DFT results

Formula & Space group & Case & Functional & Remark & Result \\
\hline
hexagonal GeNi$_2$ & P6$_3$/mmc & +1.6% uniaxial strain along [11-20], other dimensions held & v2-sregTM & - & density of states within about 0.2 eV of the Fermi level 0.615 states/eV per atom \\
tetragonal Al$_4$Fe$_5$Si & P4/mmm & - & BEEF-vdW & doubtful: it includes the strain energy of another functional's geometry & energy of formation -0.4 eV per atom \\
Fe2Mn3Pt2Ni & Pmm2 & - & LDA & - & net moment 2.1 μB per atom \\
rhombohedral Cd$_2$Cu$_2$Pd & R$\bar{3}$m & - & HSE03 & - & volume 16 Å³ per atom \\